Calculated properties

Compound, Space group, System, Functional, Remark, Result
one Ca atom on free-standing monolayer 1H-WSe2 with one Se vacancy in the upper face, -, -, RPBE on r2SCAN+rVV10 geometries, the same calculation in r2SCAN+rVV10 missed its lab check, "adsorption energy at the most stable site, relative to the isolated atom (positive = bound) 2.33 eV; relative energy of the permeation transition state (reference: isolated atom) 3.88 eV; energy at the most stable site relative to an adatom on the pristine sheet -2.28 eV; ΔETS for passing through the sheet (ref. adatom on pristine sheet) 3.94 eV"
the gas-phase protolysis TiCp(OH)Cl2 + H2O → TiCp(OH)2Cl + HCl, -, -, ωB97M-V//ωB97X-D3(BJ), this method missed its lab check on activation energies; the saddle lies below the separated products, "ΔH‡ (298 K, singlet path, vs. separated reactants) 26.8 kJ mol⁻¹"
reaction SiH3CH3* → CH3* + SiH3* on Ni-terminated δ-Ni2Si(100) (axes b < a < c) precovered with 13.4 Si per nm², -, simulation cell of 1.05 nm² in the surface plane, harmonic transition-state theory on r2SCAN+rVV10//rev-vdW-DF2, the same calculation in rev-vdW-DF2 missed its lab check on clean surfaces' barriers; the surface itself rearranges, "log₁₀ of the forward rate constant kf (s⁻¹) at 200 °C -2.0; log₁₀ of the forward rate constant kf (s⁻¹) at 300 °C 0.3; log₁₀ of the forward rate constant kf (s⁻¹) at 400 °C 2.0; log₁₀(k_−1/s⁻¹), reverse step, per site with θ = 1 for each reacting adsorbate, T = 300 °C -15.1; log10 of the reactive sticking coefficient at 300 °C -11.4"
hydroxyl-terminated hexagonal La2O3(0001) with a surface OH density of 10.0 nm⁻², -, "surface O atom (bonded to H and 2 La, and to Zr of the adsorbate; donating an H bond to O; 0.1 Å below the adsorbate-free surface's top heavy atom) beside the adsorbed product of the step O-H* + O-Zr(C5H5)(NMe2)2* → (O)2Zr(C5H5)(NMe2)* + HNMe2 (earlier: ZrCp(NMe2)3 binds at O-H and loses NMe2 as HNMe2), adsorbed at a surface density of 0.83 × 10¹⁴ per cm²", PBEsol ΔSCF on r2SCAN+rVV10 geometries, "its lab check passed, but had no case like this; one of several forms of this termination; the surface is metastable, as it has a lower form; the substrate's O line converged slowly; the product may have lower forms; a little less sure, as it converged slowly", O 1s chemical shift referenced to the substrate's own O 1s line 2.30 eV
ordered Hf0.5Zr0.5O2, "Pc, no. 7", "scandium–lanthanum complex (Sc(Hf)–La(Hf)), polar orthorhombic phase, Hf and Zr in alternate (001) planes, charge -1, spin 1/2, about C1 symmetry, nucleus: Sc with 7 O at 2.06 to 2.31 Å, part of the defect, 2.1 Å from the atom with the most spin", r2SCAN on HSE06 geometries, transition-metal guests' couplings missed their lab check; this charge is never the stable one, isotropic ⁴⁵Sc hyperfine coupling constant A_iso -17.2 MHz; anisotropic hyperfine constant b of ⁴⁵Sc (A∥ = a + 2b) 1.01 MHz
monoclinic ZrO2, -, "vacancy–lanthanum complex (V(O)–La(Zr)), charge +2, spin 1/2, on the O site with 3 Zr at a mean 2.09 Å, about C1 symmetry, nucleus: Zr with 7 O at 2.04 to 2.25 Å, 2.21 Å from the atom with the most spin", PBEsol on HSE06 geometries, the isotropic part is numerically unsure by about 3 MHz; the isotropic part lacks core polarization, ⁹¹Zr isotropic hyperfine coupling constant 6.36 MHz
surface reaction CH2C(CH2)NCCH2_ads → CH2CNCCH2_ads + CH2_ads at the Co/Si-terminated (110) surface of CoSi2, -, -, harmonic transition-state theory on RPBE//rev-vdW-DF2, -, "log₁₀ of the forward rate constant kf (s⁻¹) at 200 °C -1.0; log₁₀ of the forward rate constant kf (s⁻¹) at 300 °C 1.5; log₁₀ of the forward rate constant kf (s⁻¹) at 400 °C 3.3; log₁₀(k_−1/s⁻¹), reverse step, per site with θ = 1 for each reacting adsorbate, T = 300 °C -0.3"
MoP, P-6m2, "In on P's site, rich limits set by the pure elements or spontaneous vacancies, ignoring other compounds", DFT-r2SCAN, not checked against measurements, "In impurity formation energy in the Mo-rich limit, referenced to bulk In 2.16 eV; In impurity formation energy in the P-rich limit, referenced to bulk In 3.57 eV"
"InP:Sc (F-43m, N_Sc = 6.1×10²⁰ cm⁻³, 3.12% of In sites)", -, "periodic neutral dopants, pristine r2SCAN+rVV10 cell", DFT-r2SCAN, not checked against measurements, average relative change in lattice parameter for an unconstrained cell 0.022 %; dopant lattice expansion coefficient β = (Δa/a)/N 0.36 Å3; calculated strain-only band gap change ΔEg on doping -0.004 eV
gaseous SiH(NHtBu)2, -, name: bis(tert-butylamido)hydridosilicon, G0W0@ωB97X-D3(BJ)//ωB97X-D3(BJ), not checked against measurements, "IE of occupied level 13, numbered from the top with degenerate levels merged 14.4 eV; IE of occupied level 14, numbered from the top with degenerate levels merged 14.8 eV; IE of occupied level 15, numbered from the top with degenerate levels merged 15.3 eV; IE of occupied level 16, numbered from the top with degenerate levels merged 15.5 eV; IE of occupied level 17, numbered from the top with degenerate levels merged 16.0 eV; IE of occupied level 18, numbered from the top with degenerate levels merged 16.2 eV"
hydroxylated (-111) face of monoclinic-phase HfO2 with singly coordinated OH at 2.3 nm⁻² and bridging OH at 2.3 nm⁻², -, "band of the symmetric Si-Cl stretch of Cl bonded to Si (mixed with the Hf-O stretch of O bonded to three Hf and Si; skeletal bend at Si bonded to two Cl, two O and Si; the lower in wavenumber of 2 such; one mode per cell) at the reacting site after the step O-H* + Si2Cl6 → O-Si(SiCl3)Cl2* + HCl (SiCl3 = trichlorosilyl), lateral cell size 1.3 nm²", r2SCAN+rVV10, such values missed their lab check in r2SCAN+rVV10; the product may have lower forms, harmonic wavenumber 414 cm⁻¹; vibrational wavenumber in the harmonic approximation with hydrogen exchanged for deuterium 413 cm⁻¹
[Cu(iPr-amd)]2-then-Zn(C2H5)2 thermal ALD process for Cu on Cu(111), -, "doses: 10 Pa for 2 s then 100 Pa for 10 s, with 5 s purges, iPr-amd: N,N'-diisopropylacetamidinate", a mean-field microkinetic model on rev-vdW-DF2 (worse than guessing on published processes), "this model missed its lab check; the window may not be saturated; the precursor already loosens a ligand as it lands; the model has no sink for the precursor's carbon, so any that stays limits growth; no sign that the precursor is stable; rests on which adsorbates are assumed to crowd each other; the film may be impure; near this end, the outcome rests on a by-product's vapour pressure, which is very unsure", "ALD process window, max. temperature (50–400 °C scanned) 75 °C"
the reaction MoOCl4* → MoOCl3* + Cl* on Mo(321) precovered with 5.4 Al per nm², -, 1.11 nm² cell, harmonic transition-state theory on RPBE//rev-vdW-DF2, "an adsorbed state may be short-lived; it may split as it lands; may be too fast, as any rise to the separated fragments isn't counted", log₁₀ of the forward rate constant kf (s⁻¹) at 200 °C 12.9; log₁₀ of the forward rate constant kf (s⁻¹) at 300 °C 12.9; log₁₀ of the forward rate constant kf (s⁻¹) at 400 °C 12.8
"Ti-site co-substituted α-PbO2-type TiO2 (1 Y + 1 V, 16-f.u. cell)", -, "most stable arrangement identified, cell fully relaxed at 0 GPa", DFT-PBEsol, the same calculation in r2SCAN+rVV10 missed its lab check; the rutile cell can't hold a distortion that may lower it; these methods wrongly put other TiO2 phases below rutile; the α-PbO2-type cell's phonons weren't tested, ΔE vs. rutile -35.2 meV per formula unit
the gas-phase oxidative addition Rh(EtCp)(CO) + GeH4 → RhH(EtCp)(GeH3)(CO), -, -, ωB97M-V//ωB97X-D3(BJ), this method missed its lab check on transition metals' reaction enthalpies, ΔH_rxn at 298 K -202.8 kJ mol⁻¹; ΔG of reaction at 100 °C and 1 bar -142.6 kJ mol⁻¹; ΔG of reaction at 200 °C and 1 bar -126.2 kJ mol⁻¹; ΔG of reaction at 300 °C and 1 bar -110.0 kJ mol⁻¹; ΔG of reaction at 400 °C and 1 bar -93.8 kJ mol⁻¹
rutile GeO2, "P42/mnm, no. 136", "palladium-on-germanium substitution (Pd(Ge)), most stable configuration of each charge state", DFT-HSE06, not checked against measurements, formation energy change ΔE_form of the defect in charge state 0 for a -1.5% hydrostatic change in cell volume 80 meV; formation energy change ΔE_form of the defect in charge state 0 for a +1.5% hydrostatic change in cell volume -75 meV; formation enthalpy change of the defect in charge state 0 with -2% equibiaxial strain in the (001) plane 83 meV; formation enthalpy change of the defect in charge state 0 with +2% equibiaxial strain in the (001) plane -30 meV; ΔEf (q = 0) at -1% strain under uniaxial stress along [100] 6 meV; ΔEf (q = 0) at +1% strain under uniaxial stress along [100] -9 meV